First-principles data

Compound & Case & Method & Remark & Result \\
\hline
clean ruthenium (0001) surface & ordered monolayer of the alkyne C8H6 (R-C≡CH → RCC* + ½ H2, R = phenyl), coverage 4.54 molecules nm⁻², 2 per surface cell & BEEF-vdW on rev-vdW-DF2 geometries & not checked against measurements & SAM formation energy per molecule vs the unfunctionalized surface and gas-phase precursor (negative if exothermic) -2.05 eV; work function of the bare surface 5.23 eV \\
clean tungsten (110) surface & ordered monolayer of the carboxylic acid C11H5F17O2 (R-COOH → RCOO* + ½ H2, R = 1H,1H,2H,2H-perfluorodecyl), coverage 2.83 molecules nm⁻², 1 per surface cell & BEEF-vdW on rev-vdW-DF2 geometries & not checked against measurements & SAM formation energy per molecule vs the unfunctionalized surface and gas-phase precursor (negative if exothermic) -2.71 eV; work function of the bare surface 5.07 eV \\
clean copper (111) surface & ordered monolayer of the phosphonic acid C8H19O3P (R-PO(OH)2 → RPO3* + H2, R = octyl), coverage 4.55 molecules nm⁻², 1 per surface cell & optB88-vdW on rev-vdW-DF2 geometries & not checked against measurements & SAM formation energy per molecule vs the unfunctionalized surface and gas-phase precursor (negative if exothermic) -1.67 eV \\
hydroxyl-terminated α-Al₂O₃(0001) (bridging OH, 15.3 nm⁻²) & ordered monolayer of the aminosilane C16H21NSi (O-H* + R-SiMe2(NMe2) → O-SiMe2R* + HNMe2, R = biphenyl-4-yl), coverage 3.41 molecules nm⁻², 2 per surface cell & BEEF-vdW on rev-vdW-DF2 geometries & not checked against measurements; includes a rearrangement of the surface & SAM formation energy per molecule vs the unfunctionalized surface and gas-phase precursor (negative if exothermic) 0.05 eV \\
bare (1̄11) surface of the monoclinic polymorph of HfO₂ & ordered monolayer of the phosphonic acid C11H25O4P (R-PO(OH)2 → RPO3H* + H*, R = 11-hydroxyundecyl, H* on a surface anion), coverage 2.29 molecules nm⁻², 1 per surface cell & BEEF-vdW on rev-vdW-DF2 geometries & not checked against measurements; protons moved, so the layer isn't quite the equation's product & SAM formation energy per molecule vs the unfunctionalized surface and gas-phase precursor (negative if exothermic) -3.69 eV \\
clean molybdenum (110) surface & ordered monolayer of the phosphonic acid C12H11O3P (R-PO(OH)2 → RPO3H* + ½ H2, R = biphenyl-4-yl), coverage 4.77 molecules nm⁻², 2 per surface cell & optB88-vdW on rev-vdW-DF2 geometries & not checked against measurements & SAM formation energy per molecule vs the unfunctionalized surface and gas-phase precursor (negative if exothermic) -3.98 eV \\
clean silver (111) surface & ordered monolayer of the phosphonic acid C10H6F17O3P (R-PO(OH)2 → RPO3H* + ½ H2, R = 1H,1H,2H,2H-perfluorodecyl), coverage 2.32 molecules nm⁻², 1 per surface cell & r²SCAN+rVV10 on rev-vdW-DF2 geometries & not checked against measurements & SAM formation energy per molecule vs the unfunctionalized surface and gas-phase precursor (negative if exothermic) -2.07 eV; work function of the bare surface 4.53 eV \\
pristine (101) face of TiO₂ in the anatase structure & ordered monolayer of the sulfonic acid C4H10O3S (R-SO3H → RSO3* + H*, R = butyl, H* on a surface anion), coverage 3.45 molecules nm⁻², 2 per surface cell & rev-vdW-DF2 & not checked against measurements & SAM formation energy per molecule vs the unfunctionalized surface and gas-phase precursor (negative if exothermic) -2.03 eV; area-normalised energy of reaction between the uncoated substrate and the vapour (negative when exothermic) -7.0 eV/nm² \\